Simulation summary

[r²SCAN] Fe5AlSi4 (space group P4/mmm): bulk modulus B0 = 258 GPa
[r²SCAN+rVV10] KMg2BiSe (space group P21/c): bulk modulus B0 = 28 GPa
[r²SCAN] BaSiAt (space group I-4): bulk modulus B0 = 14 GPa
[r²SCAN+rVV10] LiZr2Rh2CuSn2 (space group R3m): bulk modulus B0 = 151 GPa
[r²SCAN+U] RbCrTiV2O8 (space group Cm): bulk modulus B0 = 155 GPa
[r²SCAN+U] CuMnCrO4 (space group P4122): bulk modulus B0 = 179 GPa
[r²SCAN] Hf2Zr2Os2PdPtSb4 (space group Pmm2): bulk modulus B0 = 152 GPa
[r²SCAN+U] Fe3OF5 (space group Cmmm): bulk modulus B0 = 124 GPa
[r²SCAN] Rh6VO4(PO4)5 (space group C2): bulk modulus B0 = 120 GPa
[r²SCAN+rVV10] GaSbSe (space group Pnma): bulk modulus B0 = 34 GPa
[r²SCAN+D4] Li2LuCu2Te4 (space group P-3m1): bulk modulus B0 = 39 GPa
[PBEsol] HfBeGe (space group P-6m2): bulk modulus B0 = 146 GPa
[r²SCAN+D4] Hf5N4 (space group P-3m1): bulk modulus B0 = 247 GPa
[PBEsol] ScTaCo2Bi2 (space group I-42d): bulk modulus B0 = 134 GPa
[r²SCAN] Tc3N (space group P63/mmc): bulk modulus B0 = 351 GPa
[PBEsol] Sc2TiNb2In (space group P4/mmm): bulk modulus B0 = 94 GPa
[r²SCAN] hafnium oxide (space group Pmn21): bulk modulus B0 = 249 GPa; vs experiment: HfO2 (PbCl2 type, Pnma): bulk modulus = 340 GPa
[r²SCAN+U] Ca5La3Cu8O16 (space group P4/mmm): bulk modulus B0 = 137 GPa
[r²SCAN+D4] Ta2O3(SeO3)2 (space group C2/m): bulk modulus B0 = 97 GPa
[r²SCAN] La2RhIrO6 (space group C2/m): bulk modulus B0 = 199 GPa
[r²SCAN] TlGaAl2S5 (space group Pna21): bulk modulus B0 = 27 GPa
[r²SCAN] Ba6IrSb (space group R3): bulk modulus B0 = 9 GPa
[r²SCAN+U] vanadium(III) oxyfluoride (space group Pnma): bulk modulus B0 = 109 GPa
[r²SCAN+rVV10] CaSn(OH)2S2 (space group P-3m1): bulk modulus B0 = 32 GPa
[r²SCAN] NiRuAl2 (space group Fm-3m): bulk modulus B0 = 200 GPa
[r²SCAN+U] TlPbCuSiO4 (space group P21/c): bulk modulus B0 = 20 GPa
[r²SCAN] ordered Sc0.2Al0.8TiN2 (space group P3m1): bulk modulus B0 = 243 GPa
[r²SCAN] CaNi8F24 (space group Pm-3): bulk modulus B0 = 63 GPa
[r²SCAN+rVV10] irarsite (IrAsS) (space group P213): bulk modulus B0 = 188 GPa
[r²SCAN] Ba4CaTiNb2O12 (space group R3m): bulk modulus B0 = 128 GPa
[r²SCAN] CoNi4Zn2Si8 (space group R-3m): bulk modulus B0 = 165 GPa
[r²SCAN] SrCa4SnSi2O8I4 (space group P1): bulk modulus B0 = 36 GPa